Simulation summary

r²SCAN gives Cu$_2$InPt$_3$ [Cmmm] an a of 4.060 Å, a b-axis length of 12.16 Å, a lattice parameter c of 7.157 Å, a calculated density of 15.55 g cm⁻³, an average nearest-neighbor distance of 2.644 Å and a shortest interatomic contact of 2.595 Å.
r²SCAN gives Cu substituting for Mg in BaCa2Mg [P4/mmm] (1 in 8) an a of 3.977 Å, a lattice parameter c of 10.54 Å, an average bond length at the dopant site (8 nearest neighbors) of 3.252 Å and a lattice volume change on a per-atom basis of -1.666 %.
r²SCAN predicts that $\mathrm{Sb_{Ta}}$ (site 1 of 2) in O$_{11}$SrTa$_4$ [P6$_3$22] (1 in 8) has an a of 6.265 Å, a lattice parameter c of 12.31 Å, an average bond length at the dopant site (6 nearest neighbors) of 1.979 Å and a lattice volume change on a per-atom basis of -0.321 %.
HSE predicts that AuClFrI$_2$ [I4/mmm] has an a of 8.388 Å, a lattice parameter c of 11.81 Å, a calculated density of 5.669 g cm⁻³, an average nearest-neighbor distance of 2.856 Å and a shortest interatomic contact of 2.297 Å.
r²SCAN predicts that Fe substituting for Ni (site 2 of 2) in Ni2AgCuIn8 [P422] (1 in 4) has an a of 6.687 Å, a lattice parameter c of 5.305 Å, an average bond length at the dopant site (10 nearest neighbors) of 2.750 Å and a lattice volume change on a per-atom basis of 0.727 %.
r²SCAN predicts that $\mathrm{Si_{Sb}}$ in Al$_3$InP$_2$Sb$_2$ [Cmm2] (1 in 8) has an a of 8.157 Å, a b-axis length of 8.371 Å, a lattice parameter c of 5.975 Å, an average bond length at the dopant site (4 nearest neighbors) of 2.469 Å and a lattice volume change on a per-atom basis of -1.624 %.
r²SCAN gives $\mathrm{Pb_{Sn}}$ in Ga$_2$MgN$_4$Sn [I-42m] (1 in 4) an a of 4.657 Å, a lattice parameter c of 9.391 Å, an average bond length at the dopant site (4 nearest neighbors) of 2.164 Å and a lattice volume change on a per-atom basis of 1.016 %.
r²SCAN gives $\mathrm{La_{Y}}$ (next to 6 Zn) in SnYZn [P6$_3$/mmc] (1 in 12) an a of 4.465 Å, a lattice parameter c of 16.28 Å, an average bond length at the dopant site (6 nearest neighbors) of 3.029 Å and a lattice volume change on a per-atom basis of 1.148 %.